DFT (PBEsol) run on HfCuRhIn (F-43m) finished: ΔHf = -0.45 eV atom⁻¹
r2SCAN meta-GGA run on orthorhombic ordered Zr0.5Ti1.5Pd (#38) finished: ΔHf = -0.45 eV atom⁻¹
OFR2 run on cubic AgNa3I3Br (#221) finished: ΔHf = -1.26 eV atom⁻¹
MACE-MPA-0 (machine-learned potential) run on trigonal Ga3SbN3As (#156) finished: ΔHf = -0.23 eV atom⁻¹
PBEsol+SOC run on cubic ZnAgYLa (#216) finished: ΔHf = -0.27 eV atom⁻¹
DFT-LDA run on monoclinic Cd2Li2Rb2SeS3 (#5) (remark: doubtful: it includes the strain energy of another functional's geometry) finished: ΔHf = -1.11 eV atom⁻¹
HSE06 hybrid DFT run on cubic AgMoFr2I6 (#225) finished: ΔHf = -0.96 eV atom⁻¹
SCAN run on rhombohedral IrBaH6 (#166) (remark: doubtful: it includes the strain energy of another functional's geometry) finished: ΔHf = -0.21 eV atom⁻¹
rVV10 run on tetragonal TaScP (#129) (remark: doubtful: it includes the strain energy of another functional's geometry) finished: ΔHf = -0.83 eV atom⁻¹
MACE-MPA-0 (machine-learned potential) run on orthorhombic Al6Fe3Ti2Hf (#44) finished: ΔHf = -0.28 eV atom⁻¹
r2SCAN meta-GGA run on orthorhombic In5N4As (#44) finished: ΔHf = -0.04 eV atom⁻¹
DFT (PBEsol) run on tetragonal CaGeN (#129) finished: ΔHf = -0.76 eV atom⁻¹
r2SCAN+SOC run on RuWN (Imma) finished: ΔHf = 0.11 eV atom⁻¹
r2SCAN meta-GGA run on BaPb2I6 (R-3m) (remark: doubtful: it includes the strain energy of another functional's geometry) finished: ΔHf = -1.33 eV atom⁻¹
vdW-DF2 run on rhombohedral CuCo3NbTa (#160) finished: ΔHf = -0.06 eV atom⁻¹
r2SCAN+D3(BJ) run on monoclinic BiSb3S4Te2 (#8) finished: ΔHf = -0.31 eV atom⁻¹